Computed values

crystal	system	method	remark	stable charge state at the a-La2O3 VBM [e]	stable charge q with the Fermi energy at the amorphous La2O3 conduction-band edge [e]
O vacancy near the amorphous La2O3/amorphous HfO2 interface	3-coordinated site (all Hf) in amorphous HfO2, 5.4 Å away from interface 1	HSE06	one site in one model; shallow levels aren't counted; a lower structure may be missing	2	-2
missing O atom with F added, near the boundary of amorphous La2O3 on amorphous SiO2	0.3 Å from interface 1 on the amorphous SiO2 side	TASK	one site in one model; shallow levels aren't counted; includes a wider rearrangement of the stack; its depth differs with its charge	1	-1